Computed values

- a-SiO2 (4.1 OH/nm²), RuO4 adsorbed on a full inhibitor layer of methanesulfonic acid (bound by MeSO3H + OH* → CH3SO3* + H2O; 3.4 per nm²), simulation cell cross-section 1.45 nm²: transition-state theory on r2SCAN+rVV10 (remark: not checked against measurements; one patch of a glass that a learned potential made; the slab has a lower form; with estimated vibrations) activation energy for molecular desorption from the Arrhenius equation at 250 °C 0.44 eV, log₁₀ of the Arrhenius prefactor for desorption of the intact molecule, in s⁻¹, at 250 °C 15.4, log10 of the rate coefficient for molecular desorption in s⁻¹ at 150 °C 10.1, log10 of the rate coefficient for molecular desorption in s⁻¹ at 250 °C 11.1, log10 of the rate coefficient for molecular desorption in s⁻¹ at 350 °C 11.8
- bare molybdenum(110), isopropoxodimethylaluminium adsorbed, simulation cell cross-section 1.12 nm²: transition-state theory on rev-vdW-DF2//r2SCAN+rVV10 (remark: this method missed its lab check on desorption) activation energy for molecular desorption from the Arrhenius equation at 250 °C 2.47 eV, log10 of the rate coefficient for molecular desorption in s⁻¹ at 150 °C -9.3, log10 of the rate coefficient for molecular desorption in s⁻¹ at 250 °C -3.6, log10 of the rate coefficient for molecular desorption in s⁻¹ at 350 °C 0.2, log10 of the rate coefficient for molecular desorption in s⁻¹ at 450 °C 2.9
- TiN(111) terminated by a full O overlayer where the next N plane would sit, with one H per three O, pentakis(dimethylamido)tantalum adsorbed, simulation cell cross-section 0.93 nm²: transition-state theory on rev-vdW-DF2//r2SCAN+rVV10 (remark: not checked against measurements) activation energy for molecular desorption from the Arrhenius equation at 250 °C 0.83 eV, log10 of the rate coefficient for molecular desorption in s⁻¹ at 150 °C 9.2, log10 of the rate coefficient for molecular desorption in s⁻¹ at 250 °C 11.1, log10 of the rate coefficient for molecular desorption in s⁻¹ at 350 °C 12.4
- bare tungsten(110), MoCl5 adsorbed on a full inhibitor layer of 1,2,4-triazole (bound by triazole → C2H3N3*; 2.7 per nm²), less one molecule per cell,, simulation cell cross-section 1.48 nm²: transition-state theory on r2SCAN+rVV10 (remark: not checked against measurements; with estimated vibrations) activation energy for molecular desorption from the Arrhenius equation at 400 °C 6.70 eV, log₁₀ of the Arrhenius prefactor for desorption of the intact molecule, in s⁻¹, at 400 °C 18.7, log10 of the rate coefficient for molecular desorption in s⁻¹ at 250 °C -45.9, log10 of the rate coefficient for molecular desorption in s⁻¹ at 400 °C -31.5, log10 of the rate coefficient for molecular desorption in s⁻¹ at 550 °C -22.4
- clean amorphous HfO2, MoO2Cl2 adsorbed, simulation cell cross-section 1.19 nm²: transition-state theory on r2SCAN+rVV10 (remark: one patch of a glass that a learned potential made) activation energy for molecular desorption from the Arrhenius equation at 250 °C 2.97 eV, log₁₀ of the Arrhenius prefactor for desorption of the intact molecule, in s⁻¹, at 250 °C 18.0, log10 of the rate coefficient for molecular desorption in s⁻¹ at 150 °C -17.4, log10 of the rate coefficient for molecular desorption in s⁻¹ at 250 °C -10.6, log10 of the rate coefficient for molecular desorption in s⁻¹ at 350 °C -6.0, log10 of the rate coefficient for molecular desorption in s⁻¹ at 450 °C -2.8
- a-Si3N4 with 4.3 NH2/nm² and 4.3 NH/nm², tricarbonyl(trimethylenemethane)ruthenium adsorbed on a full inhibitor layer of methanesulfonic acid (bound by MeSO3H + NH2* → CH3SO3* + NH3; 3.4 per nm²), simulation cell cross-section 1.16 nm²: transition-state theory on ωB97M-V//r2SCAN+rVV10 (remark: not checked against measurements; one patch of a glass that a learned potential made; the slab has a lower form; with estimated vibrations) activation energy for molecular desorption from the Arrhenius equation at 250 °C 0.63 eV, log10 of the rate coefficient for molecular desorption in s⁻¹ at 150 °C 10.0, log10 of the rate coefficient for molecular desorption in s⁻¹ at 250 °C 11.5, log10 of the rate coefficient for molecular desorption in s⁻¹ at 350 °C 12.4
- amorphous Al2O3 with 7.2 OH per nm², bis(tert-butylimido)bis(dimethylamido)molybdenum adsorbed on a full inhibitor layer of (dimethylamino)trimethylsilane (bound by SiMe3(NMe2) + H* → SiC3H9* + C2H7N; 2.7 per nm²), 1.11 nm² cell: transition-state theory on optB88-vdW//r2SCAN+rVV10 (remark: not checked against measurements; crowded by its periodic images; one patch of a glass that a learned potential made; the slab has a lower form; with estimated vibrations) activation energy for molecular desorption from the Arrhenius equation at 250 °C 1.17 eV, log10 of the rate coefficient for molecular desorption in s⁻¹ at 150 °C 5.7, log10 of the rate coefficient for molecular desorption in s⁻¹ at 250 °C 8.4, log10 of the rate coefficient for molecular desorption in s⁻¹ at 350 °C 10.2
- bare Ru(0001), HfCl4 adsorbed on a full inhibitor layer of trichloro(propyl)silane (bound by Si(nPr)Cl3 → SiC3H7Cl* + 2 Cl*; 1.3 per nm²), 1.57 nm² cell: transition-state theory on optB88-vdW//r2SCAN+rVV10 (remark: not checked against measurements; the inhibitors move aside, over an unknown barrier; with estimated vibrations) activation energy for molecular desorption from the Arrhenius equation at 250 °C 1.99 eV, log10 of the rate coefficient for molecular desorption in s⁻¹ at 150 °C -6.1, log10 of the rate coefficient for molecular desorption in s⁻¹ at 250 °C -1.6, log10 of the rate coefficient for molecular desorption in s⁻¹ at 350 °C 1.5